Computed values

Compound, Symmetry, System, Functional, Quadrupole coupling eQVzz/h of ²⁷Al [MHz], Net spin on the atom (in its Voronoi cell) [electrons]
θ-Al2O3, C2/m, "vacancy of Al next to interstitial H, charge -1, spin 1/2, on the Al site with 4 O at a mean 1.77 Å, about Cs symmetry, nucleus: Al with 4 O at 1.75 to 1.80 Å, 3.13 Å from the atom with the most spin, mean of 2 alike", DD-PBE0 on HSE06 geometries, 5.81, -0.001
wurtzite AlN, P63mc, "C on N's site next to Ge on Al's site, charge +1, spin 1/2, about Cs symmetry, nucleus: Al with 3 N at 1.87 to 1.91 Å and 1 C at 1.97 Å, 1.97 Å from the atom with the most spin, mean of 2 alike", PBEsol on HSE06 geometries, 4.02, 0.012